Simulation summary

With r2SCAN on HSE06 geometries, we obtain for a tellurium substitutional on oxygen in monoclinic ZrO<sub>2</sub> [P2<sub>1</sub>/c] (charge -1, spin 1/2, on the O site with 3 Zr at a mean 2.09 Å, about C1 symmetry, nucleus: Zr with 6 O at 2.11 to 2.26 Å and 1 Te at 2.60 Å, with the most spin) (remark: not checked against measurements) a quadrupole coupling eQVzz/h of ⁹¹Zr of -41.3 MHz.